With RPBE//rev-vdW-DF2, we obtain for CCC adsorbed on Rh(211) (remark: the same calculation in rev-vdW-DF2 missed its lab check) a reaction energy of formation from gaseous CH4 and gaseous H2 of 5.45 eV.
With r²SCAN+rVV10, we obtain for a short-circuited Ir(111)/wurtzite Al0.67Sc0.33N(0001)/Ir(111) capacitor (8 cation planes thick, ordered alloy with zigzag chains of the rarer cation, fcc Ir strained to fit the film, abrupt single-domain model, at the interface that the polarization points away from) (remark: not checked against measurements) a N_contacts/A for N(film)–Ir(electrode) of 14.5 per nm², a length of the shortest contact between nitrogen in the film and iridium in the electrode of 2.10 Å, an average N(film)–Ir(electrode) contact distance of 2.21 Å, a N_contacts/A for Sc(film)–Ir(electrode) of 14.5 per nm², a length of the shortest contact between scandium in the film and iridium in the electrode of 2.62 Å and an average Sc(film)–Ir(electrode) contact distance of 3.19 Å.
Calculations on the reaction NH3* + F* → NH2* + HF* on Ru(0001) precovered with 5.9 N per nm² (1.02 nm² cell) with rev-vdW-DF2 (remark: not checked against measurements) yield an energy of reaction with all species adsorbed separately of 0.73 eV.
Calculations on the reaction MoOF4 → MoF4* + O* at a full inhibitor layer of butanethiol (bound by BuSH → C4H9* + S* + ½ H2; 2.7 per nm²) on clean (110) surface of tungsten (1.48 nm² cell, gas at 10 Pa) with transition-state theory on rev-vdW-DF2//r²SCAN+rVV10 (remark: not checked against measurements; an unconfirmed saddle; the inhibitors move aside, over an unknown barrier; with estimated vibrations) yield an E_a(from adsorbed state, 400 °C) in the Arrhenius rate law of 0.66 eV, a log10 of the surface reaction rate constant relative to the adsorbed state, k in s⁻¹, T = 400 °C of 8.3, a log10(k_rev/s⁻¹) at 400 °C of 9.9 and a log10 of the site-normalized forward reaction rate in s⁻¹ at 400 °C, treating the reaction as irreversible of 4.2.
With DFT-LDA, we obtain for perovskite KNbO3 ((001) film at -3% biaxial strain, space group P4mm, pseudocubic axes a ≤ b, single domain at 0 K and fixed strain) (remark: the same calculation in r2SCAN+rVV10 missed its lab check; the cell is polar, so this may be a frozen ferroelectric's response) an out-of-plane ε_r between E = −1 and +1 MV/cm of 14.2, a field-induced polarization perpendicular to the film at 1 MV/cm, for the stiffer field polarity of 1.17 μC cm⁻² and a dielectric energy storage density under 1 MV/cm perpendicular to the film for the stiffer field sign of 0.58 J/cm³.
Calculations on N_{O} in low quartz (silicon(IV) oxide) (charge +1, spin 1, about C1 symmetry, nucleus: O with 2 Si at 1.58 to 1.63 Å, 2.66 Å from the atom with the most spin) with HSE (remark: HSE06, which gave the structure, may spread the hole too far) yield an a_iso(¹⁷O) of -3.63 MHz, an anisotropic part b of the ¹⁷O hyperfine interaction (A∥ = a_iso + 2b) of -2.43 MHz, a ¹⁷O quadrupole coupling constant of -5.03 MHz, a quadrupole asymmetry parameter of 0.21, a ∫(ρ↑ − ρ↓) dV over the atom's Voronoi cell of 0.028 electrons and a local s-channel spin population (PAW-sphere projection) of 0.001 electrons.
With DD-r²SCAN, we obtain for C_{i} in baddeleyite-type hafnium(IV) oxide (in its lowest form at each charge) (remark: not checked against measurements) a relaxation volume (charge state +1, electron reservoir at the VBM) of 3.1 Å3 and a relaxation volume for q = +1, E_F at the CBM of 4.3 Å3.
With HSE, we obtain for Y on Si's site in diamond cubic Si (Fd-3m) (charge 0, spin 1/2, about C1 symmetry, nucleus: Si with 3 Si at 2.32 to 2.35 Å and 1 Y at 2.80 Å, part of the defect and with the most spin) (remark: sensitive to the k-mesh; rough, as it's sensitive to the k-mesh; the isotropic part lacks core polarization) an isotropic ²⁹Si hyperfine parameter A_iso of -304 MHz and a ²⁹Si dipolar hyperfine coupling T (A∥ = a_iso + 2T) of -41.1 MHz.